{"compound": "the aqueous cleavage of the Si-N bond of Si(NH2)3-N(SiH3)2 (a cluster model of silicon nitride) by H2O2 (keeping its O-O bond)", "system": "3 further explicit waters, etchant at 1 mol/L, associative path", "method": "r2SCAN-D4/SMD//B3LYP-D4", "remark": "this method missed its lab check; no saddle was found, so a constrained structure stands in for it", "TS4 Gibbs energy ΔG referenced to the separate reactants at 25 °C (Si–N bond rupture) [kJ/mol]": 36.6}
{"compound": "the aqueous cleavage of the Si-Si bond of SiH2(NH2)-SiH3 (a cluster model of silicon-rich nitride) by HF", "system": "3 further explicit waters, etchant at 1 mol/L, associative path", "method": "DLPNO-CCSD(T)/CBS//B3LYP-D4 plus ωB97M-V/SMD solvation", "remark": "this method missed its lab check; in ωB97M-V/SMD it lies below a neighboring minimum, so is no barrier from that side", "G_rel of the 4th TS (2 hydrogen transfers, 25 °C, zero at separated reactants) [kJ/mol]": 34.0}